DFT results

compound & space group & case & functional & remark & result \\
\hline
WNbSiC3 & P3m1 & (10-10) biaxial strain, ε = -1.6% & PBEsol+DMFT & - & maximum long-time d-shell magnetic moment in the paramagnetic phase 0.089 Bohr magnetons; maximum instantaneous local moment of a d shell 1.620 Bohr magnetons; m*/m_band 1.030 \\
Nb3Sb & Pm-3n & at 8 GPa & PBEsol+DMFT & - & maximum long-time d-shell magnetic moment in the paramagnetic phase 0.058 Bohr magnetons; maximum instantaneous local moment of a d shell 1.732 Bohr magnetons; m*/m_band 1.100 \\
Ir3Ru & Pm-3m & - & PBEsol+DMFT & - & maximum long-time d-shell magnetic moment in the paramagnetic phase 0.124 Bohr magnetons; maximum instantaneous local moment of a d shell 1.564 Bohr magnetons; m*/m_band 1.062 \\
AgNi3Co2 & P4/mmm & (001) biaxial strain, ε = -0.75% & PBEsol+DMFT & - & maximum long-time d-shell magnetic moment in the paramagnetic phase 1.263 Bohr magnetons; maximum instantaneous local moment of a d shell 1.743 Bohr magnetons; m*/m_band 2.997 \\
PtIr2Cr3Zr6 & Cmmm & - & PBEsol+DMFT & - & maximum long-time d-shell magnetic moment in the paramagnetic phase 1.121 Bohr magnetons; maximum instantaneous local moment of a d shell 2.289 Bohr magnetons; m*/m_band 1.733 \\
TiZrV2N4 & P3m1 & - & PBEsol+DMFT & - & maximum long-time d-shell magnetic moment in the paramagnetic phase 0.402 Bohr magnetons; maximum instantaneous local moment of a d shell 1.846 Bohr magnetons; m*/m_band 1.359 \\
NiSc2Sb & Amm2 & using the Sc2NiAs cell parameters & PBEsol+DMFT & - & maximum long-time d-shell magnetic moment in the paramagnetic phase 0.052 Bohr magnetons; maximum instantaneous local moment of a d shell 1.005 Bohr magnetons; m*/m_band 1.063 \\
TaTiCN & Pmn21 & - & PBEsol+DMFT & - & maximum long-time d-shell magnetic moment in the paramagnetic phase 0.060 Bohr magnetons; maximum instantaneous local moment of a d shell 1.499 Bohr magnetons; m*/m_band 1.082 \\
ordered Zr0.5Ti0.5VO4 & P1 & - & PBEsol+DMFT & - & maximum long-time d-shell magnetic moment in the paramagnetic phase 0.987 Bohr magnetons; maximum instantaneous local moment of a d shell 1.555 Bohr magnetons \\
W2VN3 & Cm & using the TaW2N3 cell parameters & PBEsol+DMFT & - & maximum long-time d-shell magnetic moment in the paramagnetic phase 0.323 Bohr magnetons; maximum instantaneous local moment of a d shell 1.777 Bohr magnetons; m*/m_band 1.213 \\
ZnRh5 & P4/mmm & - & PBEsol+DMFT & - & maximum long-time d-shell magnetic moment in the paramagnetic phase 0.152 Bohr magnetons; maximum instantaneous local moment of a d shell 1.325 Bohr magnetons; m*/m_band 1.240 \\
NbW3C2N2 & Pmm2 & - & PBEsol+DMFT & - & maximum long-time d-shell magnetic moment in the paramagnetic phase 0.000 Bohr magnetons; maximum instantaneous local moment of a d shell 1.635 Bohr magnetons; m*/m_band 1.010 \\
GaRuSr2O6 & Fm-3m & - & PBEsol+DMFT & not the ground state & maximum long-time d-shell magnetic moment in the paramagnetic phase 2.347 Bohr magnetons; maximum instantaneous local moment of a d shell 2.663 Bohr magnetons \\
Ir3Ti2Mg & P4/mmm & - & PBEsol+DMFT & - & maximum long-time d-shell magnetic moment in the paramagnetic phase 0.108 Bohr magnetons; maximum instantaneous local moment of a d shell 1.551 Bohr magnetons; m*/m_band 1.077 \\
Pt4MoV & Pmmm & - & PBEsol+DMFT & - & maximum long-time d-shell magnetic moment in the paramagnetic phase 0.340 Bohr magnetons; maximum instantaneous local moment of a d shell 1.935 Bohr magnetons; m*/m_band 1.192 \\
NbTaHf & I4mm & - & PBEsol+DMFT & - & maximum long-time d-shell magnetic moment in the paramagnetic phase 0.122 Bohr magnetons; maximum instantaneous local moment of a d shell 1.738 Bohr magnetons; m*/m_band 1.042 \\
AuTi3N & Pm-3m & (001) biaxial strain, ε = +2% & PBEsol+DMFT & - & maximum long-time d-shell magnetic moment in the paramagnetic phase 0.310 Bohr magnetons; maximum instantaneous local moment of a d shell 1.605 Bohr magnetons; m*/m_band 1.380 \\
V8Pd & I4/mmm & - & PBEsol+DMFT & - & maximum long-time d-shell magnetic moment in the paramagnetic phase 0.253 Bohr magnetons; maximum instantaneous local moment of a d shell 1.924 Bohr magnetons; m*/m_band 1.302 \\
CuPd2Pt & P4/mmm & - & PBEsol+DMFT & - & maximum long-time d-shell magnetic moment in the paramagnetic phase 0.066 Bohr magnetons; maximum instantaneous local moment of a d shell 0.726 Bohr magnetons; m*/m_band 1.070 \\
RhIrW2 & Cmmm & - & PBEsol+DMFT & - & maximum long-time d-shell magnetic moment in the paramagnetic phase 0.045 Bohr magnetons; maximum instantaneous local moment of a d shell 1.264 Bohr magnetons; m*/m_band 1.021 \\
L10-ordered MnIr & - & applied [110]–[001] shear of +5.4% & PBEsol+DMFT & - & maximum long-time d-shell magnetic moment in the paramagnetic phase 3.061 Bohr magnetons; maximum instantaneous local moment of a d shell 3.355 Bohr magnetons \\
CdPdF6 & R-3 & - & PBEsol+DMFT & - & maximum long-time d-shell magnetic moment in the paramagnetic phase 0.014 Bohr magnetons; maximum instantaneous local moment of a d shell 1.008 Bohr magnetons \\
InNbTaC & P-6m2 & - & PBEsol+DMFT & - & maximum long-time d-shell magnetic moment in the paramagnetic phase 0.050 Bohr magnetons; maximum instantaneous local moment of a d shell 1.701 Bohr magnetons; m*/m_band 1.045 \\
Ni4RhNb & F-43m & - & PBEsol+DMFT & - & maximum long-time d-shell magnetic moment in the paramagnetic phase 0.147 Bohr magnetons; maximum instantaneous local moment of a d shell 1.747 Bohr magnetons; m*/m_band 1.546 \\
Mo2CaO4 & I4_1/amd & +1.2% [100] uniaxial strain & PBEsol+DMFT & - & maximum long-time d-shell magnetic moment in the paramagnetic phase 1.692 Bohr magnetons; maximum instantaneous local moment of a d shell 2.199 Bohr magnetons \\
Cr2Ba2OSe2F2 & I4/mmm & - & PBEsol+DMFT & not the ground state & maximum long-time d-shell magnetic moment in the paramagnetic phase 3.873 Bohr magnetons; maximum instantaneous local moment of a d shell 3.933 Bohr magnetons \\
NbPd2 & Immm & - & PBEsol+DMFT & - & maximum long-time d-shell magnetic moment in the paramagnetic phase 0.124 Bohr magnetons; maximum instantaneous local moment of a d shell 1.765 Bohr magnetons; m*/m_band 1.116 \\
geikielite (TiMgO3) & R-3 & -3.6% [1-100] uniaxial strain & PBEsol+DMFT & - & maximum long-time d-shell magnetic moment in the paramagnetic phase 0.013 Bohr magnetons; maximum instantaneous local moment of a d shell 1.172 Bohr magnetons \\
CsCl-type RuSi & Pm-3m & applied [110]–[001] shear of +3.38% & PBEsol+DMFT & - & maximum long-time d-shell magnetic moment in the paramagnetic phase 0.021 Bohr magnetons; maximum instantaneous local moment of a d shell 1.397 Bohr magnetons; m*/m_band 1.059 \\
CrMo2VO6 & R3 & at 8 GPa & PBEsol+DMFT & - & maximum long-time d-shell magnetic moment in the paramagnetic phase 0.379 Bohr magnetons; maximum instantaneous local moment of a d shell 1.816 Bohr magnetons; m*/m_band 1.411 \\
Ta5TiC6 & P-3m1 & - & PBEsol+DMFT & - & maximum long-time d-shell magnetic moment in the paramagnetic phase 0.048 Bohr magnetons; maximum instantaneous local moment of a d shell 1.508 Bohr magnetons; m*/m_band 1.015 \\
Co3MgC & Pm-3m & on the lattice of Co3ZnC & PBEsol+DMFT & - & maximum long-time d-shell magnetic moment in the paramagnetic phase 0.316 Bohr magnetons; maximum instantaneous local moment of a d shell 1.407 Bohr magnetons; m*/m_band 1.841 \\